When D0a MoNi3 (+2.4% biaxial strain in the (010) plane, other dimensions held) is calculated with HSE, the density of states within about 0.2 eV of the Fermi level is 0.450 states/eV per atom, the energy relative to the unstrained cell is 22.57 meV/atom and the mean in-plane stress, positive in tension is 12.34 GPa.
When AlB2-type VB2 is calculated with DFT-LDA, the density of states within about 0.2 eV of the Fermi level is 0.383 states/eV per atom and the mean Fermi velocity is 5.141 10⁵ m/s.